| Crystal | Symmetry | System | Method | Result |
|---|---|---|---|---|
| wurtzite zinc oxide | P63mc | N(O)-Li(i), charge +1, spin 1/2, about Cs symmetry, nucleus: Zn with 3 O at 1.93 to 1.94 Å and 1 N at 2.18 Å, 2.18 Å from the atom with the most spin | HSE06 hybrid DFT | zinc-67 nuclear quadrupole coupling constant (NQCC) 35.2 MHz; quadrupole asymmetry parameter 0.09; Voronoi atomic spin population ρ 0.064 electrons; net s-electron spin within the atom's projector augmented-wave sphere -0.002 electrons; spin-up minus spin-down p occupation in the atom's PAW sphere 0.027 electrons; d-orbital spin population in the atom's PAW sphere 0.031 electrons |
| wurtzite AlN | P63mc | Y on Al's site next to Zn on Al's site, charge 0, spin 1/2, about Cs symmetry, nucleus: Zn with 4 N at 1.97 to 2.07 Å, part of the defect, 2.07 Å from the atom with the most spin | r²SCAN on HSE06 geometries | zinc-67 nuclear quadrupole coupling constant (NQCC) 29.7 MHz; Voronoi atomic spin population ρ 0.045 electrons |